[r2SCAN+U+rVV10] dittmarite-type NH4CoPO4·H2O, (100) facet, top layer O, then 2 H, from the bulk band edges: electron affinity = 2.69 eV
[r2SCAN with HSE06 band edges] N3ScY2 (P-3m1, No. 164), yttrium vacancy (V_Y), growth conditions most conducive to defect formation: formation energy with Fermi level in mid gap = 5.83 eV